Simulation summary

| formula | space group | case | theory | remark | top optical phonon [cm⁻¹] |
|---|---|---|---|---|---|
| TiWCN | R3m | - | SevenNet-0 (machine-learned potential) | doubtful: it relaxed to a cell whose proportions differ from the given one's by over 8%; without LO-TO splitting | 602 |
| B4P3Bi | No. 121 | - | PET-OMAD-S (machine-learned potential) | without LO-TO splitting | 769 |
| SrHSeBr | No. 186 | - | DFT-PBEsol | without LO-TO splitting | 2361 |
| C12H12S4 | P21/c | at 8 GPa | r²SCAN+D3(BJ) | without LO-TO splitting | 3169 |
| LiZrIrSn | No. 216 | - | BLYP | without LO-TO splitting | 362 |
| MgCu3S2TeSe | Pm | - | PET-OMat-S (machine-learned potential) | without LO-TO splitting | 366 |
| Sc2CrAg | No. 123 | - | SevenNet-0 (machine-learned potential) | without LO-TO splitting | 211 |
| Hg3Zn2Te5 | Cm | - | PET-OMat-S (machine-learned potential) | without LO-TO splitting | 164 |
| C5H5ClIAs | No. 11 | - | rVV10 | without LO-TO splitting | 3101 |
| CrMnIrNi | No. 47 | - | PET-OMat-S (machine-learned potential) | not the ground state; without LO-TO splitting | 238 |
| Ag3SH2 | Immm | - | SevenNet-l3i5 (machine-learned potential) | doubtful: it relaxed to a cell whose proportions differ from the given one's by over 8%; without LO-TO splitting | 770 |
| C14H8S6 | No. 14 | at 4 gigapascals | HSE06+D3(BJ) | doubtful: the cell isn't fully relaxed; without LO-TO splitting | 3342 |
| Hf4MoN4 | No. 87 | - | PET-MAD-S 1.6 (machine-learned potential) | without LO-TO splitting | 559 |
| Ti2Ru2Co2ZnAl | No. 115 | - | DFT-PBEsol | without LO-TO splitting | 370 |
| EuPt4Ag | No. 216 | - | DFT-PBEsol | not the ground state; without LO-TO splitting | 246 |
| HfZr3P4 | No. 156 | - | PET-OMat-S (machine-learned potential) | without LO-TO splitting | 375 |
| Pt2BiN3 | No. 4 | - | PET-MAD-S 1.6 (machine-learned potential) | without LO-TO splitting | 1619 |
| Ca2OPo | No. 129 | - | DFT-PBEsol | without LO-TO splitting | 408 |
| AuSnBi | No. 215 | - | PET-OMat-S (machine-learned potential) | without LO-TO splitting | 132 |
| CaFePdGe2 | No. 119 | - | PET-OMat-S (machine-learned potential) | not the ground state; without LO-TO splitting | 253 |
| SnSiSe | No. 129 | - | PET-OMAD-S (machine-learned potential) | without LO-TO splitting | 284 |
| BiGaSeO6 | No. 149 | - | PET-OMAD-S+D3(BJ) (machine-learned potential) | without LO-TO splitting | 694 |
| URhGa5 | No. 123 | - | DFT-r2SCAN | without LO-TO splitting | 251 |
| Cu2HgSiSSe3 | No. 8 | - | DFT-PBEsol | without LO-TO splitting | 456 |
| Ni3Au6Sn2Bi | P3m1 | - | SevenNet-l3i5 (machine-learned potential) | without LO-TO splitting | 198 |
| Sr2PtAuGa12 | I4/mmm | - | PET-OMAD-S (machine-learned potential) | without LO-TO splitting | 234 |
| Co4AgAl5 | No. 123 | - | DFT-PBEsol | without LO-TO splitting | 409 |
| SnSi5 | R32 | - | GFN1-xTB (tight binding) | without LO-TO splitting | 457 |
| TiNi6As | No. 123 | - | MACE-MPA-0 (machine-learned potential) | without LO-TO splitting | 279 |
| HfTaVN3 | P3m1 | - | PET-OMAD-S (machine-learned potential) | without LO-TO splitting | 608 |
| C10H8Br2Cl2N2Pt | No. 2 | at 4 gigapascals | PET-MAD-S 1.6+D3(BJ) (machine-learned potential) | without LO-TO splitting | 3247 |
| LaFeGa3 | I4mm | - | PET-OMat-S (machine-learned potential) | doubtful: it relaxed to a cell whose proportions differ from the given one's by over 8%; without LO-TO splitting | 253 |